Calculated properties

## Ta impurity in the Σ17 (410)/[001] symmetrical tilt grain boundary of fcc Cu, one solute atom per 0.79 nm²
r²SCAN results
remark: this method missed its lab check
ΔE_seg for the most stable segregation site, bulk Cu substitutional reference (negative = attractive): -1.09 eV

## 4-atom Bi cluster on clean Ge(100), p(2×2) asymmetric-dimer reconstruction, lowest form found, unreacted with the surface
r²SCAN+rVV10 results
remark: this method missed its lab check; may include a change of the surface itself
Eb/n relative to isolated adatoms (positive = attractive): 0.58 eV
detachment energy of one atom to an isolated adatom: 1.05 eV